Calculated properties

Q: What does GGA-PBEsol give for neutral Al on the Ge site in Al2Co2Ge (P-3m1, No. 164) (30-atom supercell, referenced to the pure elements)?
A: The formation energy E_f is -0.06 eV.

Task: estimate the GGA-PBEsol result for neutral Zn on the Al site in AlZnLa (C2/m, No. 12) (24-atom supercell, referenced to the pure elements).
Answer: formation energy E_f 0.20 eV